According to r2SCAN-D4//ωB97X-D3(BJ), the gas-phase dissociative ionization e⁻ + SiH3(NMe2) → SiH2(NMe2)⁺ + H + 2 e⁻ (remark: not checked against measurements) has a thermodynamic threshold energy at 0 K of 9.97 eV. At the r2SCAN-D4//ωB97X-D3(BJ) level, the gas-phase dissociative electron attachment e⁻ + HNMe2 → NHMe⁻ + CH3 (parent molecule: dimethylamine) (remark: not checked against measurements) shows a thermodynamic threshold energy at 0 K of 2.80 eV. At the CCSD(T)//ωB97X-D3(BJ) level, the gas-phase dissociative electron attachment e⁻ + MoCl(OMe) → Mo(OMe)⁻ + Cl (remark: not checked against measurements) shows a thermodynamic threshold energy at 0 K of 3.52 eV. According to ωB97M-V//ωB97X-D3(BJ), electron-impact dissociative attachment of BH2I gas forming BH2 and I⁻ (remark: not checked against measurements) has a thermodynamic threshold energy at 0 K of 0.75 eV.